DFT results

Task: estimate the r²SCAN result for ZrTi3Pd12 [P4/mmm].
Answer: real dielectric function ε1(633 nm) 10 and imaginary dielectric function ε2(633 nm) 52

Q: What does r²SCAN give for GaPt2Rh [No. 69]?
A: The real dielectric function ε1(633 nm) is 1.5 and the imaginary dielectric function ε2(633 nm) is 33.

Q: What does r²SCAN give for MgN6Sc2Ta3 [No. 12]?
A: The real dielectric function ε1(633 nm) is -3.6 and the imaginary dielectric function ε2(633 nm) is 13.

Q: What does r²SCAN give for CuGe4Rh3Y2 [No. 115]?
A: The real dielectric function ε1(633 nm) is -5.3 and the imaginary dielectric function ε2(633 nm) is 9.6.

Task: estimate the r²SCAN result for Fe2Pt3Zn [No. 123].
Answer: real dielectric function ε1(633 nm) -0.93 and imaginary dielectric function ε2(633 nm) 26

Q: What does r²SCAN give for HfZr5Si4 [P4/m]?
A: The real dielectric function ε1(633 nm) is 3.7 and the imaginary dielectric function ε2(633 nm) is 19.

Task: estimate the r²SCAN result for YNi2Sb [P63/mmc].
Answer: real dielectric function ε1(633 nm) 2.2 and imaginary dielectric function ε2(633 nm) 11

Task: estimate the r²SCAN result for CaCu2Zn [No. 194].
Answer: real dielectric function ε1(633 nm) -11 and imaginary dielectric function ε2(633 nm) 3.3

Q: What does r²SCAN give for Rh4SiZn3 [No. 166]?
A: The real dielectric function ε1(633 nm) is 1.1 and the imaginary dielectric function ε2(633 nm) is 17.

Q: What does r²SCAN give for CuGa12Y3 [No. 123]?
A: The real dielectric function ε1(633 nm) is -17 and the imaginary dielectric function ε2(633 nm) is 35.

Q: What does r²SCAN give for Au10SrZn2 [No. 69]?
A: The real dielectric function ε1(633 nm) is -18 and the imaginary dielectric function ε2(633 nm) is 14.

Task: estimate the r²SCAN result for Rh2Te3 [No. 167].
Answer: real dielectric function ε1(633 nm) 12 and imaginary dielectric function ε2(633 nm) 19